r2SCAN gives S substituted for Cu at the metastable coincidence heterointerface between Al-terminated (001)-oriented θ-CuAl2 and N-terminated (0001)-oriented WC-prototype TaN (one solute atom per 1.08 nm², matched at 3:15 surface cells, rotated by 15°, TaN strained by 0.1% and -3.7%) (remark: not checked against measurements; an idealized interface, with no sites tried inside the TaN; the clean interface may be only metastable; a lower structure may exist; the fracture surfaces are metastable; a lower, rearranged form isn't counted; may depend strongly on the coverage; the conductor would break within itself first) a free-surface segregation energy from its most stable form, off the lattice sites beside an empty Cu site, in bulk CuAl2 (negative if bound) (solute on the CuAl2 fracture surface) of -2.68 eV.